Calculations on a Ga atom (with a share of the trapped electrons; neighbours O at 1.90, 1.98, 2.01 and 2.11 Å; nearest metal Ga at 2.61 Å; 1.56 Å from the defect) at an O vacancy (charge 0; the missing O was bonded to 3 Ga; nearest metals Ga at 1.4 Å, Ga at 1.6 Å, Ga at 2.3 Å, Ga at 3.4 Å and Zn at 3.4 Å) in a-GaZnO (Ga:Zn = 2:1) with LAK ΔSCF on r²SCAN geometries (remark: not checked against measurements; a learned potential made the glass) yield a Ga 2p BE shift vs. mean Ga BE of the defect-free film of -0.29 eV. With r²SCAN+rVV10 on r²SCAN geometries, we obtain for an excess Pb atom in non-crystalline Al2O3 (charge +4, Fermi level at mid-gap, mean over cells' lowest sites) (remark: not checked against measurements; a learned potential made the glass) an insertion energy relative to bulk Pb of 6.78 eV and an E_sol vs. isolated Pb atom of 3.69 eV. Calculations on the gas-phase dissociative ionization e⁻ + BH2Me → BHMe⁺ + H + 2 e⁻ with r²SCAN-D4//ωB97X-D3(BJ) (remark: not checked against measurements) yield a 0 K thermochemical limit for the reaction of 11.35 eV. Calculations on the Ti_Al-F_i pair in CuAl2 (space group I4/mcm, no. 140) (θ phase structure, 96-site supercell) with RPBE on rescaled r²SCAN geometries (remark: not checked against measurements; the interaction reaches far, so further shells and periodic images may matter; only an order of magnitude, with no vibrational entropy) yield a log₁₀ K_pair at 100 °C (dilute-limit equilibrium ratio of pair concentration to the product of isolated-solute concentrations, all per host atom) of 2.9 and a log₁₀ K_pair at 400 °C (dilute-limit equilibrium ratio of pair concentration to the product of isolated-solute concentrations, all per host atom) of 1.9. With r²SCAN with semicore states, we obtain for an O atom (bonded to 4 Ga at 1.89 to 2.24 Å) in amorphous Ga2O3 (defect-free, quenched sample 4) (remark: such values missed their lab check; a learned potential made the glass) a ¹⁷O quadrupolar coupling constant C_Q of 2.68 MHz. Calculations on SnF⁺ → F⁺ + Sn (gas phase) with ωB97M-V//ωB97X-D3(BJ) (remark: not checked against measurements; an atom's spin-orbit lowering may be too small) yield a dissociation energy at 0 K of 15.13 eV. Calculations on the second intermediate in the aqueous cleavage of the Ta-O bond of TaO(OH)2-OTaO(OH)2 (a cluster model of Ta2O5) by HO2⁻ (keeping its O-O bond) (3 further explicit waters, etchant at 1 mol/L, a path on which the metal first binds the new group; at this point: with the bond whole and a new group other than water on the metal) with B3LYP-D4/C-PCM yield a d(Ta–O) for the bond to the leaving group of 2.190 Å. Calculations on gaseous ZrCp2Br2 with PBE0-D3(BJ) yield a molecular dipole moment of 4.87 D, an E(HOMO) of -6.87 eV, a theoretical E_gap (HOMO-LUMO) of 4.86 eV, a zero-point vibrational energy of 451.2 kJ/mol, a standard molar entropy at 298 K of 488 J/(mol K) and a harmonic vibrational frequency of the most intense IR band of 832 cm^-1. With r²SCAN+rVV10, we obtain for lone potassium atom on a free-standing one-layer 1H-MoS2 membrane with a top-side S vacancy dimer (where it lands from above, in a periodic sheet of 79 atoms) a highest occupied eigenvalue aligned to the electrostatic vacuum potential on the atom's side of -4.66 eV and a LUMO energy relative to the vacuum level on the atom's side of -4.20 eV. With HSE06-D3//r²SCAN+rVV10, we obtain for HfCp(NMe2)3 adsorbed on AlN(0001), with NH2 on three in four of the top Al atoms and NH3 on the rest (coverage 1.00 per nm², intact) (remark: not checked against measurements; the slab has an unscreened polarization field) an adsorption energy (negative if bound) of -0.83 eV. Calculations on ZB Al0.75Sc0.25N containing silicon dopants on 6.25% of cation sites and compensating cation vacancies at a site fraction of 2.08% (stress-free, one quasi-random Al32Sc12Si3N48 cell) with HSE06 on r²SCAN+rVV10 geometries (remark: not checked against measurements) yield a valence band top measured from that of the wurtzite phase, using anion alignment of 0.12 eV and an E_CBM − E_CBM(wurtzite), aligned at the anions of -0.86 eV. With rev-vdW-DF2, we obtain for Rh(acac)(cod) adsorbed on Rh(211) precovered with 11.2 H per nm² (1.78 nm² cell, acac: acetylacetonate, cod: 1,5-cyclooctadiene) a longest Rh–C bond in the adsorbed species of 2.15 Å.